First-principles data

formula; space group; system; functional; remark; calculated VBM–CBM gap [eV]
ordered In0.5Ga1.5S3; P1; -; HSE03; -; 2.68
W5Mo4; -; (100) film, about 9 Å thick, with Co for the outermost W; BLYP; -; 0.00
thallium selenide Tl2Se5; C2/m; (010) slab, film 12.3 angstroms in thickness; GLLB-SC; -; 1.10
cesium gold hydride Cs2AuH5; I4mm; (100) slab, film 6.2 angstroms in thickness; HSE06; -; 2.58
MnCo3; I4/mmm; (100) surface, 6.9 Å film; HSE06; -; 0.00
AlSiTe; R-3m; sheet, 1 layer; HSE06; -; 2.16
Co-Pt-Ni compound Co3PtNi3; P6_3/m; (0001) slab, film 6.1 angstroms in thickness; r2SCAN; -; 0.00
LiC2HO2; P-1; (010) surface, 9.4 Å film; HSE06; -; 4.74
SrRuFeO6; P312; (11-20) surface, 10.1 Å film; r2SCAN; doubtful; 0.41
titanium carbide Ti6C5; -; (110) film, roughly 9 angstroms thick; HISS; -; 0.00
N2P3Sc4Ta; Imm2; -; PBEsol; -; 0.00
vanadium palladium nickel germanide VPd2NiGe2; P2_1/m; -; r²SCAN+rVV10; -; 0.00